Computed values

r2SCAN+U predicts that monoclinic Fe1 H1 O2 (Cm, monoclinic) has a largest atomic moment of 3.97 μB, a magnetisation of 0.24 T and a lead of parallel spins over the best other order of -119 meV per magnetic atom. Measurements on Fe1 H1 O2 (α (goethite), Pnma) find an ordered moment of 4 μB (for Fe). Measurements on Fe1 H1 O2 (goethite, Pnma) find a saturation magnetisation of 0.0025 T (weak moment from uncompensated spins at vacancies).
r²SCAN gives tetragonal F2 Ni2 O5 Sr3 (I4/mmm, tetragonal) a largest atomic moment of 0.94 μB, a magnetisation of 0.00 T, a size of the spin polarisation at Fermi level of 0.0 % and a lead of parallel spins over the best other order of -96 meV per magnetic atom.
r2SCAN+U gives rhombohedral Fe<sub>2</sub>(SO<sub>4</sub>)<sub>3</sub> a largest atomic moment of 4.08 μB, a magnetisation of 0.00 T and a lead of parallel spins over the best other order of -18 meV per magnetic atom. Experimentally, Fe2(SO4)3 (monoclinic, P21/c) has an ordered moment of 4.52 μB (for Fe, 4.2 K, both Fe sites constrained equal, powder neutron diffraction).
r2SCAN+rVV10 gives MnSe (P63mc) a largest atomic moment of 4.24 μB, a magnetisation of 0.00 T and a lead of parallel spins over the best other order of -133 meV per magnetic atom.